First-principles data

Al2TeSe, sheet, +1% biaxial strain in its plane / DFT (PBEsol) / mean NN distance: 2.527 Å / out-of-plane distance between the outermost atoms: 5.228 Å / shortest Al–neighbor distance in the first coordination shell: 2.452 Å / longest center-to-vertex distance in the Al coordination polyhedron: 2.698 Å